Simulation summary

compound; theory; result
SiBrI adsorbed on Si-terminated t-MoSi₂(112); rev-vdW-DF2; "shortest bond from adsorbate Si to surface Si 2.28 Å; shortest bond from adsorbate Si to surface Mo 2.54 Å; Br-Si bond length within the adsorbate 2.27 Å; Si-I bond length within the adsorbate 2.51 Å"
SiH2CH3 adsorbed on Si-terminated C49-TiSi2(021) (axes a < c < b); rev-vdW-DF2; "shortest bond from adsorbate Si to surface Si 2.31 Å; shortest bond from adsorbate Si to surface Ti 2.91 Å; shortest bond from adsorbate H to surface Ti 1.97 Å; C-H bond length within the adsorbate 1.10 Å; C-Si bond length within the adsorbate 1.87 Å; longest Si-H bond length within the adsorbate 1.56 Å"